DFT results

r²SCAN predicts that an O atom (neighbours Ga at 1.83 Å (which has 4 O), Ga at 1.84 Å (4 O), Zn at 1.99 Å (4 O)) in amorphous InGaZnO4 with a low mass density of 4.75 g cm⁻³ (defect-free, melt-quenched sample 1) (remark: not checked against measurements; a learned potential made the glass) has an O 1s binding energy shift in the initial-state approximation, relative to the O mean in the pristine film of 0.30 eV.
r²SCAN predicts that an O atom (bonded to 2 In, 1 Ga and 1 Zn; 2.90 Å from the defect) at an O vacancy holding two H (charge +2; as one H on metal and a hydroxyl; the missing O was bonded to 2 In, 1 Ga and 1 Zn; nearest metals Zn at 1.9 Å, In at 2.2 Å, Ga at 2.4 Å, In at 2.6 Å and Zn at 3.2 Å) in amorphous In-Ga-Zn oxide (In:Ga:Zn = 2:1:2) (remark: not checked against measurements; a learned potential made the glass; without the cell's charged background, about 0.2 eV higher per unit of positive charge; with the core hole its sign may differ) has an O 1s binding energy shift in the initial-state approximation, relative to the O mean in the pristine film of 0.40 eV and a defect-induced initial-state shift in the O 1s binding energy of the same atom of -0.10 eV.
r²SCAN gives an O atom (bonded to 1 In, 1 Ga and 1 Zn; 3.96 Å from the defect) at interstitial H (charge +1; as a hydroxyl; nearest metals Ga at 2.7 Å, In at 2.8 Å, In at 2.8 Å, In at 2.8 Å and Zn at 2.9 Å) in amorphous In-Ga-Zn oxide (In:Ga:Zn = 3:1:2) (remark: not checked against measurements; a learned potential made the glass; includes a lasting rearrangement of the glass; without the cell's charged background, about 0.2 eV higher per unit of positive charge; with the core hole its sign may differ) an O 1s binding energy shift in the initial-state approximation, relative to the O mean in the pristine film of -0.35 eV and a defect-induced initial-state shift in the O 1s binding energy of the same atom of -0.17 eV.
r²SCAN gives an O atom (bonded to 2 In, 1 Ga and 1 Zn; to 1 Ga and 2 Zn without the defect; 3.49 Å from the defect) at an O vacancy (charge 0; the missing O was bonded to 1 In, 1 Ga and 2 Zn; nearest metals Ga at 1.7 Å, In at 1.9 Å, Zn at 2.0 Å, Zn at 2.6 Å and Ga at 2.8 Å) in amorphous InGaZnO_x (In/Ga/Zn molar ratio 2/1/3) (remark: not checked against measurements; a learned potential made the glass; it may ionize in a larger cell; with the core hole its sign may differ) an O 1s binding energy shift in the initial-state approximation, relative to the O mean in the pristine film of 0.13 eV and a defect-induced initial-state shift in the O 1s binding energy of the same atom of -0.24 eV.
r²SCAN gives an O atom (bonded to 2 Ga and 1 Zn; 3.08 Å from the defect) at interstitial H (charge +1; as a hydroxyl; nearest metals Zn at 2.4 Å, In at 2.4 Å, Zn at 2.5 Å, Zn at 2.7 Å and Zn at 2.7 Å) in amorphous In-Ga-Zn oxide (In:Ga:Zn = 1:3:2) (remark: not checked against measurements; a learned potential made the glass; without the cell's charged background, about 0.2 eV higher per unit of positive charge; with the core hole its sign may differ) an O 1s binding energy shift in the initial-state approximation, relative to the O mean in the pristine film of -0.22 eV and a defect-induced initial-state shift in the O 1s binding energy of the same atom of 0.20 eV.
r²SCAN gives an O atom (bonded to 3 In and 1 Zn; 3.35 Å from the defect) at interstitial H (charge -1; as a hydroxyl; nearest metals In at 2.6 Å, In at 2.8 Å, Zn at 2.8 Å, In at 2.9 Å and Zn at 3.0 Å) in amorphous InGaZnO_x (In/Ga/Zn molar ratio 4/2/3) (remark: not checked against measurements; a learned potential made the glass; it may ionize in a larger cell; metals trap two of the electrons, and in HSE06 such forms are almost never as stable as charge +1; without the cell's charged background, about 0.2 eV higher per unit of positive charge; with the core hole its sign may differ) an O 1s binding energy shift in the initial-state approximation, relative to the O mean in the pristine film of 0.24 eV and a defect-induced initial-state shift in the O 1s binding energy of the same atom of -0.02 eV.
r²SCAN predicts that an O atom (bonded to 3 In; to 3 In and 1 Ga without the defect; 2.90 Å from the defect) at interstitial H (charge +1; as a hydroxyl; nearest metals In at 2.6 Å, In at 2.6 Å, In at 2.9 Å, In at 3.2 Å and Ga at 3.4 Å) in amorphous In-Ga-O with In:Ga = 2:1 (remark: not checked against measurements; a learned potential made the glass; without the cell's charged background, about 0.2 eV higher per unit of positive charge; with the core hole its sign may differ) has an O 1s binding energy shift in the initial-state approximation, relative to the O mean in the pristine film of 0.10 eV and a defect-induced initial-state shift in the O 1s binding energy of the same atom of 0.00 eV.
r²SCAN predicts that an O atom (bonded to 4 In; to 3 In without the defect; 3.98 Å from the defect) at interstitial H (charge -1; as a hydroxyl; nearest metals In at 2.6 Å, In at 2.6 Å, In at 2.8 Å, In at 2.9 Å and In at 3.0 Å) in In2O3 with an amorphous structure (remark: not checked against measurements; a learned potential made the glass; it may ionize in a larger cell; metals trap two of the electrons, and in HSE06 such forms are almost never as stable as charge +1; includes a lasting rearrangement of the glass; without the cell's charged background, about 0.2 eV higher per unit of positive charge; with the core hole its sign may differ) has an O 1s binding energy shift in the initial-state approximation, relative to the O mean in the pristine film of 0.23 eV and a defect-induced initial-state shift in the O 1s binding energy of the same atom of 0.12 eV.
r²SCAN predicts that an O atom (neighbours Ga at 1.81 Å (which has 4 O), In at 2.12 Å (5 O), In at 2.16 Å (5 O); 3.39 Å from the defect) at an O vacancy (charge 0; the missing O was bonded to 4 In; nearest metals In at 1.9 Å, In at 2.1 Å, In at 2.3 Å, In at 3.0 Å and Ga at 3.2 Å) in amorphous In-Ga-O with In:Ga = 3:1 (remark: not checked against measurements; a learned potential made the glass; it may ionize in a larger cell; with the core hole its sign may differ) has an O 1s binding energy shift in the initial-state approximation, relative to the O mean in the pristine film of -0.26 eV and a defect-induced initial-state shift in the O 1s binding energy of the same atom of -0.49 eV.
r²SCAN predicts that an O atom (bonded to 3 Ga; 2.63 Å from the defect) at an O vacancy holding one H (charge +1; as H on metal; the missing O was bonded to 1 In and 2 Ga; nearest metals Ga at 2.0 Å, In at 2.0 Å, Ga at 2.4 Å, Ga at 3.5 Å and Zn at 3.5 Å) in amorphous InGaZnO_x (In/Ga/Zn molar ratio 2/3/1) (remark: not checked against measurements; a learned potential made the glass; without the cell's charged background, about 0.2 eV higher per unit of positive charge; with the core hole its sign may differ) has an O 1s binding energy shift in the initial-state approximation, relative to the O mean in the pristine film of -0.46 eV and a defect-induced initial-state shift in the O 1s binding energy of the same atom of 0.26 eV.
r²SCAN predicts that an O atom (bonded to 3 Ga; 2.48 Å from the defect) at interstitial H (charge -1; as H on metal; nearest metals Ga at 1.7 Å, Ga at 2.0 Å, Ga at 2.5 Å, Zn at 2.9 Å and Ga at 3.1 Å) in amorphous Ga-Zn-O with Ga:Zn = 5:1 (remark: not checked against measurements; a learned potential made the glass; usually not the lowest form at this charge; without the cell's charged background, about 0.2 eV higher per unit of positive charge; with the core hole its sign may differ) has an O 1s binding energy shift in the initial-state approximation, relative to the O mean in the pristine film of 0.33 eV and a defect-induced initial-state shift in the O 1s binding energy of the same atom of -0.36 eV.
r²SCAN gives an O atom (bonded to 2 In and 1 Zn; 3.36 Å from the defect) at an O vacancy holding one H (charge -1; as H on metal; the missing O was bonded to 3 In; nearest metals In at 2.1 Å, In at 2.1 Å, In at 3.1 Å, In at 3.6 Å and Ga at 3.7 Å) in amorphous InGaZnO_x (In/Ga/Zn molar ratio 10/1/1) (remark: not checked against measurements; a learned potential made the glass; it may ionize in a larger cell; metals trap two of the electrons, and in HSE06 such forms are almost never as stable as charge +1; includes a lasting rearrangement of the glass; without the cell's charged background, about 0.2 eV higher per unit of positive charge; with the core hole its sign may differ) an O 1s binding energy shift in the initial-state approximation, relative to the O mean in the pristine film of -0.58 eV and a defect-induced initial-state shift in the O 1s binding energy of the same atom of -0.08 eV.
r²SCAN gives an O atom (bonded to 2 In and 2 Zn; 3.62 Å from the defect) at interstitial H (charge -1; as a hydroxyl; nearest metals Zn at 2.4 Å, In at 2.5 Å, Zn at 2.6 Å, In at 2.6 Å and Zn at 2.8 Å) in amorphous In-Zn-O with In:Zn = 1:3 (remark: not checked against measurements; a learned potential made the glass; metals trap two of the electrons, and in HSE06 such forms are almost never as stable as charge +1; includes a lasting rearrangement of the glass; without the cell's charged background, about 0.2 eV higher per unit of positive charge; with the core hole its sign may differ) an O 1s binding energy shift in the initial-state approximation, relative to the O mean in the pristine film of 0.12 eV and a defect-induced initial-state shift in the O 1s binding energy of the same atom of 0.00 eV.
r²SCAN predicts that an O atom (neighbours Zn at 2.04 Å (which has 4 O), In at 2.15 Å (6 O), In at 2.18 Å (6 O), In at 2.41 Å (6 O)) in amorphous In-Zn oxide (In:Zn = 1:1) (defect-free, quenched sample 4) (remark: not checked against measurements; a learned potential made the glass) has an O 1s binding energy shift in the initial-state approximation, relative to the O mean in the pristine film of -0.27 eV.
r²SCAN predicts that an O atom (bonded to 4 In; 3.36 Å from the defect) at interstitial H (charge -1; as a hydroxyl; nearest metals Zn at 2.4 Å, Ga at 2.9 Å, In at 2.9 Å, In at 2.9 Å and In at 3.0 Å) in amorphous InGaZnO_x (In/Ga/Zn molar ratio 2/1/1) (remark: not checked against measurements; a learned potential made the glass; it may ionize in a larger cell; metals trap two of the electrons, and in HSE06 such forms are almost never as stable as charge +1; without the cell's charged background, about 0.2 eV higher per unit of positive charge; with the core hole its sign may differ) has an O 1s binding energy shift in the initial-state approximation, relative to the O mean in the pristine film of -0.89 eV and a defect-induced initial-state shift in the O 1s binding energy of the same atom of -0.28 eV.
r²SCAN predicts that an O atom (bonded to 2 In and 2 Zn; 3.43 Å from the defect) at an O vacancy holding two H (charge +2; as one H on metal and a hydroxyl; the missing O was bonded to 2 In and 2 Zn; nearest metals In at 2.0 Å, Zn at 2.1 Å, In at 2.7 Å, Zn at 3.3 Å and Zn at 3.4 Å) in amorphous In-Zn-O with In:Zn = 2:1 (remark: not checked against measurements; a learned potential made the glass; without the cell's charged background, about 0.2 eV higher per unit of positive charge; with the core hole its sign may differ) has an O 1s binding energy shift in the initial-state approximation, relative to the O mean in the pristine film of -0.01 eV and a defect-induced initial-state shift in the O 1s binding energy of the same atom of 0.14 eV.
r²SCAN gives an O atom (bonded to 1 In and 2 Ga; 3.34 Å from the defect) at an O vacancy (charge 0; the missing O was bonded to 2 In and 2 Ga; nearest metals Ga at 1.8 Å, In at 1.8 Å, Ga at 2.2 Å, In at 2.8 Å and Ga at 3.5 Å) in amorphous In-Ga-O with In:Ga = 1:2 (remark: not checked against measurements; a learned potential made the glass; includes a lasting rearrangement of the glass; with the core hole its sign may differ) an O 1s binding energy shift in the initial-state approximation, relative to the O mean in the pristine film of -0.50 eV and a defect-induced initial-state shift in the O 1s binding energy of the same atom of -0.25 eV.
r²SCAN predicts that an O atom (bonded to 1 In, 2 Ga and 1 Zn; 3.24 Å from the defect) at interstitial H (charge -1; as H on metal; nearest metals In at 1.9 Å, In at 2.0 Å, In at 2.8 Å, In at 3.1 Å and In at 3.4 Å) in amorphous InGaZnO_x (In/Ga/Zn molar ratio 2/2/1) (remark: not checked against measurements; a learned potential made the glass; usually not the lowest form at this charge; without the cell's charged background, about 0.2 eV higher per unit of positive charge; with the core hole its sign may differ) has an O 1s binding energy shift in the initial-state approximation, relative to the O mean in the pristine film of 0.25 eV and a defect-induced initial-state shift in the O 1s binding energy of the same atom of 0.00 eV.
r²SCAN gives an O atom (bonded to 3 In and 1 Ga; 3.02 Å from the defect) at interstitial H (charge +1; as a hydroxyl; nearest metals Ga at 2.4 Å, In at 2.6 Å, In at 2.9 Å, In at 2.9 Å and In at 3.1 Å) in amorphous In-Ga-Zn oxide (In:Ga:Zn = 3:2:1) (remark: not checked against measurements; a learned potential made the glass; includes a lasting rearrangement of the glass; without the cell's charged background, about 0.2 eV higher per unit of positive charge; with the core hole its sign may differ) an O 1s binding energy shift in the initial-state approximation, relative to the O mean in the pristine film of -0.16 eV and a defect-induced initial-state shift in the O 1s binding energy of the same atom of 0.15 eV.
r²SCAN predicts that an O atom (bonded to 4 Zn; 2.94 Å from the defect) at an O vacancy holding one H (charge -1; as H on metal; the missing O was bonded to 1 In and 3 Zn; nearest metals Zn at 1.8 Å, Zn at 2.2 Å, In at 2.3 Å, Zn at 2.5 Å and Zn at 3.1 Å) in amorphous In-Zn-O with In:Zn = 1:5 (remark: not checked against measurements; a learned potential made the glass; it may ionize in a larger cell; metals trap two of the electrons, and in HSE06 such forms are almost never as stable as charge +1; without the cell's charged background, about 0.2 eV higher per unit of positive charge; with the core hole its sign may differ) has an O 1s binding energy shift in the initial-state approximation, relative to the O mean in the pristine film of -0.28 eV and a defect-induced initial-state shift in the O 1s binding energy of the same atom of 0.12 eV.
r²SCAN predicts that an O atom (bonded to 3 In; 2.96 Å from the defect) at an O vacancy holding two H (charge 0; as two H on metals; the missing O was bonded to 3 In and 1 Zn; nearest metals In at 2.1 Å, In at 2.1 Å, In at 2.1 Å, In at 3.3 Å and In at 3.8 Å) in amorphous InGaZnO_x (In/Ga/Zn molar ratio 4/1/1) (remark: not checked against measurements; a learned potential made the glass; includes a lasting rearrangement of the glass; with the core hole its sign may differ) has an O 1s binding energy shift in the initial-state approximation, relative to the O mean in the pristine film of -0.36 eV and a defect-induced initial-state shift in the O 1s binding energy of the same atom of 0.05 eV.
r²SCAN predicts that an O atom (bonded to 2 In and 1 Zn; 2.81 Å from the defect) at interstitial H (charge -1; as H on metal; nearest metals In at 2.0 Å, In at 2.0 Å, Zn at 2.4 Å, Zn at 2.8 Å and In at 3.6 Å) in amorphous InGaZnO_x (In/Ga/Zn molar ratio 5/1/3) (remark: not checked against measurements; a learned potential made the glass; usually not the lowest form at this charge; without the cell's charged background, about 0.2 eV higher per unit of positive charge; with the core hole its sign may differ) has an O 1s binding energy shift in the initial-state approximation, relative to the O mean in the pristine film of -0.51 eV and a defect-induced initial-state shift in the O 1s binding energy of the same atom of 0.05 eV.
r²SCAN predicts that an O atom (bonded to 3 Ga; 3.77 Å from the defect) (the lower in shift of 2 such) at interstitial H (charge +1; as a hydroxyl; nearest metals Ga at 2.5 Å, Ga at 2.7 Å, Ga at 2.8 Å, Ga at 2.8 Å and Ga at 2.8 Å) in Ga2O3 with an amorphous structure (remark: not checked against measurements; a learned potential made the glass; without the cell's charged background, about 0.2 eV higher per unit of positive charge; with the core hole its sign may differ) has an O 1s binding energy shift in the initial-state approximation, relative to the O mean in the pristine film of -0.01 eV and a defect-induced initial-state shift in the O 1s binding energy of the same atom of 0.33 eV.
r²SCAN predicts that an O atom (bonded to 3 In and 1 Ga; 3.22 Å from the defect) at an O vacancy (charge 0; the missing O was bonded to 3 In; nearest metals In at 1.7 Å, In at 1.9 Å, In at 2.6 Å, Ga at 3.4 Å and Ga at 3.5 Å) in amorphous In-Ga oxide (In:Ga = 1:1) (remark: not checked against measurements; a learned potential made the glass; with the core hole its sign may differ) has an O 1s binding energy shift in the initial-state approximation, relative to the O mean in the pristine film of 0.26 eV and a defect-induced initial-state shift in the O 1s binding energy of the same atom of -0.13 eV.